Relaxed structures from a DFT study of these cases:
- an N dangling bond (backed by two Si) with O in place of the N near the interface of Si3N4 on the polar faces of GaN
- an N dangling bond (backed by two Si) near the interface of Si3N4 on the polar faces of GaN

They can include metastable forms and reference structures, such as a clean host or a free molecule. Learned potentials proposed many of the starting structures, and made any amorphous part.

A periodic cell (Ga75H20N145OSi50, charge +1, net moment 1 μB), relaxed in r2SCAN:
291
Lattice="11.4786 0 0 -0.4415 11.4701 0 -0.2932 -0.2245 23.9293" pbc="T T T"
H 7.204 10.262 0.008
N 10.161 1.205 0.442
N 9.169 4.345 0.716
N 1.678 0.388 0.838
N 6.979 1.93 0.793
N 3.847 2.688 0.838
N 6.128 4.95 0.778
N -0.058 6.492 0.795
N 10.527 9.575 0.814
N 4.296 11.049 0.752
N 0.755 3.521 0.86
N 8.282 7.318 0.948
N 5.248 8.049 0.875
N 2.134 8.802 0.864
N 7.404 10.37 0.993
N 3.019 5.744 1.056
Ga 8.725 2.449 1.256
Ga 9.229 10.925 1.292
Ga 6.519 0.236 1.442
Ga 3.367 0.85 1.44
Ga 0.393 1.627 1.36
Ga 5.695 3.131 1.427
Ga 4.818 6.251 1.434
Ga 10.098 7.804 1.432
Ga 0.819 10.139 1.394
Ga 2.54 3.948 1.513
Ga 10.911 4.773 1.521
Ga 7.856 5.521 1.488
Ga 1.665 7.05 1.466
Ga 3.88 9.304 1.463
Ga 6.988 8.591 1.556
N 0.347 1.705 3.34
N 8.779 2.468 3.276
N 9.205 10.905 3.286
N 6.518 0.164 3.393
N 3.464 0.918 3.393
N 5.643 3.23 3.377
N 2.558 3.972 3.427
N 10.945 4.767 3.422
N 7.86 5.517 3.402
N 4.786 6.281 3.375
N 1.682 7.044 3.411
N 10.08 7.817 3.375
N 3.89 9.333 3.392
N 0.799 10.091 3.375
N 6.98 8.58 3.459
Ga 1.671 0.417 3.991
Ga 10.078 1.2 3.991
Ga 7.002 1.957 3.967
Ga 3.9 2.691 4.041
Ga 0.782 3.458 4.04
Ga 9.181 4.22 4.023
Ga 6.091 4.993 4.033
Ga 3.01 5.769 4.035
Ga 8.324 7.307 4.045
Ga 2.11 8.845 4.037
Ga 10.513 9.626 3.994
Ga 7.445 10.399 4.002
Ga 4.332 11.124 4.049
Ga -0.086 6.556 4.055
Ga 5.208 8.069 4.055
N 6.993 1.964 5.933
N 10.514 9.63 5.948
N 1.678 0.436 5.96
N 10.08 1.202 5.955
N 3.892 2.719 5.982
N 0.803 3.483 5.979
N 9.193 4.249 5.962
N 6.097 5.013 5.965
N 3.012 5.777 5.972
N -0.081 6.558 5.99
N 8.322 7.322 5.976
N 5.21 8.071 5.984
N 2.119 8.853 5.977
N 7.44 10.393 5.953
N 4.33 11.135 5.991
Ga 6.546 0.186 6.599
Ga 3.435 0.94 6.623
Ga 0.367 1.702 6.633
Ga 8.748 2.464 6.597
Ga 5.663 3.221 6.599
Ga 2.568 3.994 6.622
Ga 10.965 4.761 6.607
Ga 7.866 5.533 6.58
Ga 4.775 6.282 6.615
Ga 1.698 7.066 6.606
Ga 10.085 7.861 6.61
Ga 6.987 8.609 6.58
Ga 3.883 9.351 6.614
Ga 0.796 10.133 6.624
Ga 9.2 10.893 6.613
N 8.747 2.483 8.544
N 5.658 3.227 8.546
N 7.864 5.555 8.511
N 1.709 7.076 8.54
N 6.983 8.619 8.519
N 3.886 9.346 8.549
N 6.537 0.184 8.559
N 3.437 0.955 8.573
N 0.378 1.714 8.599
N 2.57 4.005 8.57
N 10.982 4.776 8.553
N 4.78 6.279 8.553
N 10.095 7.894 8.554
N 0.808 10.14 8.59
N 9.2 10.9 8.569
Ga 9.192 4.289 9.129
Ga -0.066 6.592 9.134
Ga 8.319 7.347 9.121
Ga 5.226 8.073 9.144
Ga 10.075 1.217 9.196
Ga 6.983 1.968 9.191
Ga 3.892 2.736 9.219
Ga 0.823 3.5 9.244
Ga 6.116 5.006 9.167
Ga 3.005 5.79 9.2
Ga 2.126 8.851 9.213
Ga 7.432 10.388 9.188
Ga 4.309 11.132 9.173
Ga 1.699 0.435 9.28
Ga 10.534 9.673 9.275
N 9.187 4.341 11.049
N 8.329 7.378 11.034
N 10.055 1.245 11.132
N 6.13 4.985 11.117
N 3.001 5.802 11.142
N -0.069 6.637 11.05
N 5.241 8.045 11.078
N 4.271 11.095 11.107
N 6.985 1.961 11.159
N 3.894 2.752 11.169
N 0.822 3.525 11.238
N 2.142 8.836 11.164
N 7.422 10.392 11.156
N 1.713 0.436 11.257
N 10.546 9.746 11.299
Ga 10.953 4.866 11.636
Ga 6.469 0.155 11.707
Ga 8.767 2.566 11.694
Ga 7.863 5.624 11.712
Ga 4.788 6.254 11.708
Ga 10.079 7.904 11.709
Ga 6.989 8.589 11.707
Ga 3.927 9.286 11.732
Ga 0.342 1.711 11.847
Ga 5.662 3.218 11.776
Ga 1.67 7.056 11.792
Ga 3.484 0.963 11.862
Ga 2.603 4.049 11.905
Ga 9.122 11.002 11.858
Ga 0.917 10.111 11.974
H 3.774 1.129 13.443
H 0.188 1.516 13.383
N 6.101 -0.002 13.541
N 8.943 2.962 13.545
N 10.785 5.215 13.56
N 8.072 5.783 13.629
N 5.002 6.115 13.611
N 9.982 7.841 13.606
N 6.975 8.29 13.606
N 1.396 7.162 13.712
N 4.06 8.702 13.729
N 2.966 4.262 13.774
N 9.034 0.005 13.91
N 5.587 3.15 13.878
N 1.558 9.865 13.907
H -0.02 4.556 13.985
H 6.562 3.398 14.085
Si 9.147 4.585 14.071
Si 8.398 7.422 14.143
H 4.274 9.645 14.094
Si -0.228 6.855 14.213
Si 5.488 7.619 14.199
H 0.409 2.678 14.415
Si 4.559 4.658 14.359
Si 2.368 8.389 14.428
H 9.333 10.983 14.465
Si 5.606 1.34 14.564
Si 6.974 11.175 14.589
Si 8.835 1.719 14.695
N 0.533 3.413 15.119
Si 2.171 3.883 15.218
Si 0.883 10.68 15.178
N 7.26 1.37 15.267
N 1.518 0.882 15.463
N 10.67 10.685 15.645
N 9.199 4.344 15.742
N 4.676 0.497 15.906
N 10.079 1.847 15.908
N 3.39 2.772 15.853
N -0.401 6.774 15.947
N 5.688 7.642 15.934
N 8.477 7.84 15.86
N 6.632 10.176 15.908
N 4.716 4.88 16.113
N 2.79 8.148 16.124
Si 10.598 3.462 16.159
Si -0.101 0.841 16.268
Si 3.018 1.212 16.277
H 9.04 5.139 16.345
N 1.959 5.252 16.306
Si 7.058 8.59 16.444
Si 4.34 8 16.846
N 1.311 10.156 16.812
Si 9.841 7.588 16.876
Si 5.35 10.922 16.887
Si 4.556 3.368 16.995
Si 0.487 5.709 17.027
H 6.456 2.117 17.052
Si 3.407 5.381 17.164
Si -0.34 10.229 17.262
Si 2.577 9.375 17.476
N 4.31 9.644 17.462
N -0.373 4.197 17.592
N 5.728 2.394 17.719
N 2.569 1.408 17.923
H 6.935 6.059 17.894
N 10.388 8.907 17.913
N -0.127 0.336 17.979
N 9.525 6.45 18.107
N 3.765 6.788 18.146
N 7.144 8.781 18.149
N 6.926 0.147 18.157
N 3.505 4.043 18.21
H 2.009 0.675 18.333
N 0.742 6.713 18.408
H 8.874 2.178 18.632
Si 8.068 6.011 18.843
Si 7.442 10.377 18.87
Si 2.69 2.768 18.964
Si 5.968 1.29 19.135
Si 10.177 3.907 19.09
Si 2.193 7.207 19.116
N 9.74 2.224 19.166
N 2.226 8.933 19.152
Si 10.754 6.566 19.347
Si 10.429 0.676 19.437
N 8.463 4.44 19.389
N 9.052 10.651 19.497
Si 10.215 9.275 19.638
Si 6.617 8.13 19.724
N 5.045 -0.052 19.927
N 1.374 3.103 20.046
Si 4.383 6.256 19.976
N 3.892 2.296 20.081
N -0.416 5.05 20.071
N 5.491 4.903 20.184
N 5.001 7.892 20.245
N 2.604 5.997 20.31
N 7.644 6.903 20.27
N 6.701 9.768 20.308
N 6.469 2.478 20.364
N 10.108 7.748 20.363
N 2.196 0.323 20.509
Si 7.214 4.017 20.463
N 0.074 9.908 20.484
Si 1.781 10.024 20.522
Si 1.193 4.771 20.715
Si 3.826 0.734 20.773
Si 4.962 3.349 20.756
Si 4.865 9.767 20.779
Si 1.185 1.606 21.076
H -0.281 10.648 21.097
N 11.049 0.935 21.153
Si 8.853 7.391 21.505
N 3.216 9.86 21.598
Si 7.34 10.106 21.911
N 8.406 0.307 22.117
N 7.396 4.278 22.199
N 8.304 8.778 22.301
H 7.597 0.847 22.444
N 4.542 3.63 22.409
N 0.803 4.921 22.427
N 5.587 10.147 22.391
N 4.119 0.926 22.458
Si 9.85 1.258 22.499
N 10.164 3.045 22.531
N 9.563 6.015 22.456
O 0.483 7.668 22.524
N 1.712 2.323 22.564
H 5.524 6.094 22.588
Si 9 4.39 22.877
Si -0.203 6.331 22.923
Si 4.084 10.801 22.93
Si 3.454 2.381 23.043
Si 5.827 4.691 22.958
Si 0.407 3.385 23.059
H 10.236 9.268 23.721
H 5.007 7.878 23.785
H 1.71 8.471 23.77
H 7.978 7.217 23.862

A periodic cell (Ga75H20N145OSi50), relaxed in r2SCAN:
291
Lattice="11.4786 0 0 -0.4415 11.4701 0 -0.2932 -0.2245 23.9293" pbc="T T T"
H 7.19 10.308 0.026
N 10.156 1.231 0.452
N 9.146 4.372 0.714
N -0.035 6.605 0.663
N 1.678 0.423 0.84
N 6.975 1.949 0.809
N 3.83 2.71 0.847
N 0.749 3.574 0.842
N 6.106 4.969 0.761
N 2.137 8.834 0.826
N 10.52 9.616 0.792
N 4.301 11.075 0.792
N 3.032 5.765 0.87
N 8.272 7.343 0.939
N 5.239 8.067 0.89
N 7.404 10.394 1.012
Ga 8.715 2.459 1.275
Ga 9.217 10.966 1.311
Ga 3.369 0.888 1.447
Ga 0.397 1.667 1.358
Ga 5.678 3.16 1.416
Ga 4.732 6.251 1.413
Ga 1.781 7.02 1.403
Ga 10.068 7.86 1.418
Ga 0.823 10.174 1.381
Ga 6.513 0.258 1.462
Ga 2.577 4.072 1.48
Ga 10.896 4.784 1.499
Ga 7.809 5.548 1.474
Ga 3.893 9.328 1.488
Ga 6.967 8.612 1.56
N 0.344 1.735 3.337
N 8.781 2.492 3.284
N 10.08 7.842 3.35
N 9.206 10.931 3.296
N 6.519 0.187 3.412
N 3.462 0.939 3.402
N 5.641 3.252 3.375
N 2.555 3.993 3.418
N 10.944 4.812 3.387
N 7.856 5.54 3.391
N 4.797 6.308 3.384
N 1.673 7.079 3.368
N 3.889 9.353 3.409
N 0.798 10.114 3.358
N 6.982 8.605 3.464
Ga 1.671 0.442 3.987
Ga 10.081 1.226 3.999
Ga 6.995 1.984 3.972
Ga 3.889 2.722 4.034
Ga 0.797 3.49 4.023
Ga 9.178 4.252 4.012
Ga 6.081 5.021 4.03
Ga 3.011 5.796 3.998
Ga -0.071 6.594 4.037
Ga 8.321 7.327 4.037
Ga 2.105 8.858 4.029
Ga 10.517 9.65 3.991
Ga 7.443 10.419 4.011
Ga 5.209 8.076 4.06
Ga 4.328 11.147 4.057
N 6.996 1.981 5.938
N 10.518 9.644 5.943
N 1.677 0.451 5.959
N 10.084 1.218 5.959
N 3.891 2.736 5.981
N 0.8 3.502 5.968
N 9.199 4.268 5.951
N 6.101 5.027 5.967
N 3.01 5.798 5.955
N -0.079 6.576 5.974
N 8.328 7.338 5.969
N 5.214 8.089 5.991
N 2.117 8.869 5.973
N 7.444 10.408 5.96
N 4.331 11.152 5.999
Ga 6.548 0.201 6.603
Ga 3.436 0.958 6.625
Ga 0.37 1.722 6.633
Ga 8.752 2.483 6.597
Ga 5.662 3.237 6.6
Ga 2.569 4.016 6.611
Ga 10.968 4.781 6.603
Ga 7.868 5.547 6.578
Ga 4.773 6.295 6.608
Ga 1.702 7.08 6.602
Ga 10.09 7.875 6.609
Ga 6.99 8.621 6.584
Ga 3.883 9.365 6.615
Ga 0.799 10.147 6.628
Ga 9.205 10.907 6.618
N 8.753 2.493 8.543
N 5.66 3.234 8.546
N 10.987 4.787 8.548
N 7.872 5.562 8.508
N 4.782 6.285 8.549
N 1.712 7.084 8.537
N 6.991 8.625 8.522
N 3.887 9.353 8.55
N 6.542 0.191 8.56
N 3.439 0.963 8.576
N 0.383 1.725 8.599
N 2.572 4.015 8.563
N 10.103 7.903 8.553
N 0.811 10.146 8.593
N 9.209 10.907 8.572
Ga 9.199 4.298 9.134
Ga -0.059 6.599 9.142
Ga 8.329 7.352 9.125
Ga 5.229 8.08 9.144
Ga 10.081 1.225 9.201
Ga 6.987 1.976 9.192
Ga 3.892 2.746 9.223
Ga 0.829 3.511 9.249
Ga 6.121 5.014 9.165
Ga 3.008 5.797 9.205
Ga 2.13 8.856 9.223
Ga 7.439 10.396 9.192
Ga 4.312 11.138 9.177
Ga 1.702 0.44 9.288
Ga 10.54 9.679 9.289
N 8.346 7.375 11.035
N 10.063 1.245 11.135
N 9.198 4.342 11.052
N 6.14 4.983 11.111
N 3.005 5.8 11.146
N -0.059 6.635 11.057
N 5.248 8.045 11.074
N 4.276 11.094 11.109
N 6.993 1.962 11.155
N 3.895 2.754 11.172
N 0.828 3.528 11.24
N 2.149 8.831 11.172
N 7.432 10.395 11.154
N 1.714 0.429 11.261
N 10.553 9.743 11.313
Ga 6.476 0.155 11.709
Ga 8.774 2.567 11.699
Ga 10.961 4.868 11.655
Ga 7.87 5.623 11.719
Ga 4.796 6.251 11.708
Ga 10.092 7.899 11.732
Ga 7.001 8.587 11.701
Ga 3.935 9.283 11.748
Ga 5.666 3.215 11.778
Ga 1.677 7.052 11.814
Ga 3.486 0.961 11.867
Ga 0.35 1.713 11.855
Ga 2.605 4.051 11.929
Ga 9.129 11.003 11.874
Ga 0.931 10.103 12.003
H 3.746 1.109 13.44
H 0.205 1.531 13.39
N 6.118 -0.004 13.54
N 8.95 2.959 13.547
N 10.8 5.204 13.582
N 8.086 5.776 13.631
N 5.017 6.101 13.6
N 10.003 7.822 13.627
N 6.995 8.281 13.587
N 1.41 7.132 13.732
N 4.071 8.688 13.726
N 2.962 4.271 13.799
N 9.049 0.001 13.914
N 5.587 3.129 13.86
N 1.565 9.824 13.928
H -0.009 4.54 14.006
H 6.56 3.381 14.078
Si 9.158 4.577 14.083
Si 8.409 7.416 14.149
H 4.278 9.623 14.113
Si 5.507 7.61 14.188
Si -0.208 6.84 14.259
Si 4.567 4.645 14.356
H 0.452 2.672 14.461
Si 2.393 8.348 14.465
H 9.343 10.974 14.477
Si 5.619 1.327 14.573
Si 6.987 11.173 14.597
Si 8.849 1.72 14.705
N 0.555 3.419 15.152
Si 0.872 10.616 15.209
N 7.274 1.369 15.269
Si 2.184 3.904 15.268
N 1.51 0.823 15.473
N 10.656 10.647 15.667
N 9.214 4.339 15.752
N 4.673 0.472 15.885
N 10.103 1.85 15.902
N 3.36 2.732 15.856
N 5.718 7.637 15.894
N 8.482 7.833 15.859
N 6.644 10.175 15.909
N -0.372 6.784 16.006
N 4.73 4.811 16.087
N 2.828 8.062 16.142
Si 10.623 3.47 16.182
Si -0.108 0.805 16.274
Si 3.01 1.166 16.271
H 9.046 5.132 16.354
N 1.984 5.257 16.394
Si 7.057 8.582 16.435
N 1.295 10.052 16.821
Si 9.825 7.581 16.896
Si 4.395 7.924 16.882
Si 5.323 10.883 16.883
Si 4.549 3.317 16.977
H 6.452 2.062 17.086
Si 0.533 5.762 17.139
Si 3.476 5.372 17.209
Si -0.344 10.197 17.297
N 4.31 9.598 17.436
Si 2.577 9.267 17.499
N -0.382 4.22 17.62
N 5.709 2.353 17.725
N 2.598 1.325 17.929
H 6.864 6.036 17.862
N 10.307 8.906 17.932
N -0.141 0.322 17.979
N 9.448 6.449 18.121
N 4.094 6.686 18.093
N 7.096 8.763 18.148
N 6.859 0.123 18.163
N 3.52 3.978 18.206
H 2.138 0.557 18.4
N 0.66 6.766 18.564
H 8.766 2.154 18.688
Si 7.982 5.988 18.817
Si 7.372 10.364 18.872
Si 2.702 2.7 18.951
N 9.683 2.208 19.125
Si 10.107 3.888 19.069
Si 5.887 1.251 19.159
N 2.258 8.941 19.154
Si 10.384 0.666 19.407
N 8.396 4.426 19.374
Si 10.646 6.524 19.378
N 8.97 10.666 19.483
Si 10.111 9.278 19.644
Si 1.799 7.387 19.749
Si 6.524 8.124 19.713
Si 4.321 6.25 19.823
N 5.001 -0.102 19.958
N 1.353 3.043 20.004
N 3.856 2.209 20.105
N 10.984 4.995 20.089
N 5.455 4.865 20.173
N 2.584 5.863 20.223
N 7.563 6.892 20.248
N 4.931 7.891 20.281
N 6.663 9.744 20.322
N 6.425 2.442 20.372
Si 7.122 4.006 20.427
N 10.055 7.732 20.423
N -0.068 9.99 20.413
N 2.126 0.226 20.598
Si 1.185 4.707 20.591
Si 1.662 9.768 20.663
Si 3.753 0.622 20.825
Si 4.908 3.311 20.751
Si 4.813 9.737 20.818
H -0.364 10.83 20.904
N 10.994 0.968 21.146
Si 1.168 1.56 21.07
O 1.346 8.033 21.192
Si 8.731 7.398 21.468
N 3.22 9.9 21.687
Si 7.294 10.1 21.916
N 8.389 0.29 22.146
N 7.338 4.254 22.185
N 8.252 8.757 22.327
N 4.501 3.628 22.401
N 0.763 4.945 22.353
N 9.456 5.986 22.421
N 5.589 10.156 22.43
H 7.58 0.824 22.486
N 4.095 0.931 22.498
Si 9.827 1.25 22.491
N 1.681 2.346 22.548
N 10.132 3.048 22.537
H 5.5 6.111 22.559
Si 8.909 4.313 22.87
Si 5.764 4.708 22.935
Si -0.397 6.048 22.911
Si 0.392 3.381 23.045
Si 4.088 10.818 22.965
Si 3.436 2.392 23.05
H 1.911 8.604 23.733
H 10.143 9.353 23.7
H 4.985 7.9 23.799
H 7.941 7.273 23.857

A periodic cell (Ga75H20N145OSi50), relaxed in HSE06:
291
Lattice="11.4786 0 0 -0.4415 11.4701 0 -0.2932 -0.2245 23.9293" pbc="T T T"
H 7.223 10.242 0.017
N 10.169 1.2 0.446
N 9.17 4.346 0.719
N 6.986 1.924 0.823
N 3.852 2.683 0.847
N 6.132 4.948 0.785
N -0.047 6.49 0.796
N 10.534 9.571 0.831
N 4.301 11.044 0.752
N 1.684 0.381 0.871
N 0.764 3.523 0.862
N 3.038 5.74 0.932
N 5.256 8.038 0.904
N 2.135 8.792 0.881
N 8.297 7.318 0.965
N 7.413 10.36 1.001
Ga 8.732 2.452 1.26
Ga 9.237 10.919 1.299
Ga 6.525 0.225 1.446
Ga 3.374 0.859 1.446
Ga 0.41 1.64 1.362
Ga 5.695 3.136 1.429
Ga 4.738 6.227 1.438
Ga 1.747 6.979 1.44
Ga 10.122 7.793 1.445
Ga 0.832 10.125 1.409
Ga 2.577 4.04 1.494
Ga 10.926 4.775 1.516
Ga 7.849 5.521 1.491
Ga 3.883 9.289 1.467
Ga 6.988 8.577 1.569
N 0.35 1.704 3.348
N 8.786 2.467 3.285
N 9.211 10.904 3.296
N 6.524 0.159 3.401
N 3.473 0.914 3.402
N 5.65 3.229 3.386
N 2.563 3.959 3.436
N 10.951 4.766 3.424
N 7.869 5.513 3.41
N 4.81 6.283 3.407
N 1.682 7.046 3.421
N 10.086 7.814 3.39
N 3.897 9.331 3.402
N 0.804 10.09 3.392
N 6.991 8.58 3.475
Ga 1.678 0.416 3.985
Ga 10.085 1.199 3.992
Ga 7.005 1.956 3.961
Ga 3.898 2.695 4.036
Ga 0.799 3.46 4.033
Ga 9.192 4.221 4.021
Ga 6.095 4.998 4.037
Ga 3.019 5.766 4.003
Ga 8.331 7.303 4.048
Ga 2.114 8.829 4.034
Ga 10.52 9.622 3.998
Ga 7.451 10.395 4.005
Ga 4.335 11.118 4.05
Ga -0.067 6.555 4.052
Ga 5.214 8.057 4.059
N 6.999 1.96 5.937
N 1.683 0.435 5.965
N 10.084 1.199 5.962
N 3.898 2.715 5.988
N 0.805 3.481 5.984
N 9.198 4.247 5.968
N 6.106 5.007 5.978
N 3.017 5.775 5.969
N -0.079 6.555 5.998
N 8.325 7.319 5.985
N 5.216 8.073 5.997
N 2.124 8.852 5.986
N 10.517 9.628 5.957
N 7.445 10.391 5.962
N 4.336 11.133 5.998
Ga 6.55 0.184 6.596
Ga 3.44 0.939 6.618
Ga 0.372 1.702 6.627
Ga 8.752 2.462 6.593
Ga 5.667 3.218 6.596
Ga 2.574 3.996 6.609
Ga 10.97 4.759 6.604
Ga 7.87 5.529 6.581
Ga 4.776 6.278 6.605
Ga 1.705 7.06 6.596
Ga 10.09 7.856 6.608
Ga 6.99 8.606 6.581
Ga 3.887 9.349 6.613
Ga 0.802 10.13 6.618
Ga 9.204 10.891 6.613
N 8.749 2.482 8.546
N 5.661 3.224 8.55
N 7.868 5.553 8.517
N 1.71 7.074 8.54
N 6.985 8.618 8.526
N 6.54 0.182 8.563
N 3.441 0.952 8.575
N 0.38 1.713 8.6
N 2.573 4.003 8.568
N 10.983 4.774 8.557
N 4.782 6.276 8.554
N 10.096 7.892 8.559
N 3.888 9.345 8.555
N 0.809 10.137 8.591
N 9.201 10.899 8.575
Ga 9.194 4.287 9.126
Ga -0.063 6.59 9.13
Ga 8.321 7.345 9.119
Ga 5.227 8.069 9.139
Ga 10.078 1.216 9.191
Ga 6.985 1.966 9.188
Ga 3.893 2.734 9.211
Ga 0.827 3.499 9.235
Ga 6.117 5.005 9.161
Ga 3.008 5.788 9.194
Ga 2.126 8.848 9.206
Ga 7.433 10.386 9.188
Ga 4.312 11.13 9.171
Ga 1.701 0.432 9.272
Ga 10.536 9.67 9.27
N 8.328 7.376 11.036
N 10.055 1.244 11.13
N 9.188 4.338 11.051
N 6.13 4.982 11.117
N 3.001 5.803 11.142
N -0.07 6.636 11.051
N 5.24 8.041 11.079
N 4.274 11.09 11.109
N 6.985 1.96 11.159
N 3.894 2.75 11.167
N 0.824 3.526 11.234
N 2.14 8.834 11.163
N 7.42 10.391 11.162
N 1.712 0.432 11.251
N 10.544 9.744 11.3
Ga 10.954 4.864 11.631
Ga 6.469 0.157 11.709
Ga 8.767 2.564 11.691
Ga 7.863 5.621 11.707
Ga 4.789 6.25 11.707
Ga 10.076 7.901 11.707
Ga 6.987 8.585 11.706
Ga 3.925 9.281 11.724
Ga 0.345 1.711 11.835
Ga 5.66 3.216 11.771
Ga 1.668 7.056 11.789
Ga 9.123 11.001 11.849
Ga 3.484 0.959 11.854
Ga 2.604 4.049 11.899
Ga 0.916 10.111 11.967
H 3.751 1.122 13.44
H 0.192 1.515 13.378
N 6.103 0.02 13.546
N 8.941 2.962 13.542
N 10.786 5.213 13.557
N 8.072 5.779 13.625
N 5.002 6.106 13.612
N 9.972 7.835 13.604
N 6.968 8.281 13.607
N 1.385 7.169 13.71
N 4.053 8.695 13.727
N 2.961 4.267 13.774
N 9.029 0.015 13.918
N 5.58 3.147 13.885
N 1.552 9.867 13.908
H -0.024 4.557 13.988
H 6.553 3.399 14.089
Si 9.15 4.584 14.063
Si 8.39 7.415 14.142
H 4.269 9.633 14.094
Si -0.237 6.854 14.21
Si 5.481 7.613 14.197
H 0.417 2.676 14.421
Si 4.55 4.653 14.363
Si 2.36 8.393 14.426
H 9.327 10.997 14.473
Si 5.613 1.353 14.576
Si 6.97 11.19 14.597
Si 8.838 1.725 14.697
N 0.536 3.415 15.118
Si 2.17 3.893 15.221
Si 0.884 10.683 15.182
N 7.264 1.379 15.277
N 1.521 0.884 15.467
N 10.673 10.694 15.644
N 9.201 4.343 15.733
N 3.387 2.781 15.849
N 4.676 0.512 15.905
N 10.088 1.853 15.9
N -0.412 6.774 15.942
N 5.68 7.646 15.932
N 8.467 7.841 15.857
N 6.625 10.183 15.907
N 4.702 4.883 16.115
N 2.784 8.152 16.122
Si 10.6 3.467 16.152
Si -0.095 0.846 16.27
Si 3.019 1.222 16.278
H 9.043 5.134 16.339
N 1.949 5.257 16.31
Si 7.049 8.595 16.439
Si 4.333 8.005 16.844
N 1.307 10.16 16.812
Si 9.833 7.59 16.871
Si 5.346 10.932 16.888
Si 4.545 3.373 16.998
Si 0.473 5.714 17.028
H 6.443 2.114 17.054
Si 3.396 5.385 17.169
Si -0.344 10.237 17.263
N 4.301 9.65 17.446
Si 2.571 9.374 17.471
N -0.382 4.207 17.583
N 5.713 2.393 17.715
N 2.564 1.421 17.919
H 6.932 6.074 17.894
N 10.378 8.912 17.902
N -0.128 0.342 17.976
N 9.52 6.451 18.099
N 3.759 6.796 18.14
N 7.133 8.79 18.145
N 6.905 0.154 18.157
N 3.501 4.047 18.211
H 2.011 0.686 18.333
N 0.735 6.727 18.4
H 8.844 2.191 18.693
Si 8.064 6.019 18.844
Si 7.428 10.386 18.866
Si 2.696 2.769 18.973
Si 5.94 1.304 19.139
Si 10.167 3.92 19.08
Si 2.191 7.209 19.108
N 2.227 8.935 19.144
N 9.746 2.237 19.157
Si 10.748 6.576 19.34
Si 10.43 0.686 19.438
N 8.455 4.447 19.385
N 9.044 10.663 19.481
Si 10.202 9.283 19.627
Si 6.612 8.136 19.724
N 5.04 -0.051 19.925
N 1.382 3.109 20.049
N -0.421 5.058 20.049
Si 4.375 6.258 19.98
N 3.913 2.283 20.066
N 5.484 4.906 20.186
N 4.996 7.897 20.238
N 2.598 5.999 20.295
N 7.64 6.908 20.265
N 6.696 9.773 20.304
N 6.472 2.49 20.354
N 10.095 7.758 20.35
N 2.191 0.333 20.499
Si 7.205 4.036 20.468
N 0.071 9.924 20.453
Si 1.78 10.035 20.508
Si 1.177 4.774 20.718
Si 3.822 0.725 20.782
Si 4.966 3.346 20.765
Si 4.863 9.779 20.777
Si 1.185 1.618 21.08
H -0.281 10.671 21.058
N 11.049 0.939 21.152
Si 8.852 7.392 21.506
N 3.215 9.883 21.582
Si 7.337 10.109 21.909
N 8.413 0.302 22.122
N 7.39 4.283 22.199
N 8.295 8.779 22.29
H 7.604 0.846 22.435
N 4.551 3.616 22.408
N 0.765 4.914 22.402
N 5.584 10.156 22.381
N 4.108 0.928 22.461
Si 9.852 1.26 22.515
N 10.155 3.038 22.538
N 9.552 6.016 22.455
O 0.452 7.666 22.506
N 1.712 2.328 22.564
H 5.514 6.087 22.585
Si 8.996 4.389 22.883
Si -0.206 6.327 22.928
Si 4.085 10.807 22.934
Si 5.816 4.69 22.973
Si 3.452 2.388 23.057
Si 0.406 3.393 23.067
H 10.254 9.26 23.741
H 5.004 7.849 23.816
H 1.716 8.462 23.791
H 7.998 7.212 23.882
